Simulation summary

r2SCAN+rVV10 predicts that an adsorbed nickel cluster of 5 atoms on single-layer WSe2 (minimum-energy piled-up or vertical arrangement) has a shortest Ni-Ni distance in the cluster of 2.22 Å, a distance to the nearest surface Se atom of 2.23 Å, a net atomic charge summed over the cluster, Bader method of 0.49 e, a net spin magnetisation of the cluster by Hirshfeld partitioning of 2.3 μB and an E_adh, frozen free-cluster reference (positive = bound) of 4.03 eV.

r2SCAN+rVV10 predicts that Ni_3 on clean GaAs(110) (putative global minimum, including any reaction with the surface) (remark: an atom lies within the surface; it reacts with the surface, and a lower structure may well be missing) has a shortest Ni-Ni distance in the cluster of 2.40 Å, a distance to the nearest surface As atom of 2.29 Å, a net atomic charge summed over the cluster, Bader method of -0.02 e, a net spin magnetisation of the cluster by Hirshfeld partitioning of 1.2 μB and an E_adh, frozen free-cluster reference (positive = bound) of 8.08 eV.

r2SCAN+rVV10 gives a cluster of 3 Ni atoms on adsorbate-free Ge(100) in the p(2×2) buckled-dimer reconstruction (putative global minimum, including any reaction with the surface) (remark: an atom lies within the surface; it reacts with the surface, and a lower structure may well be missing) a shortest Ni-Ni distance in the cluster of 2.46 Å, a distance to the nearest surface Ge atom of 2.25 Å, a net atomic charge summed over the cluster, Bader method of -0.42 e, a net spin magnetisation of the cluster by Hirshfeld partitioning of 0.0 μB and an E_adh, frozen free-cluster reference (positive = bound) of 9.39 eV.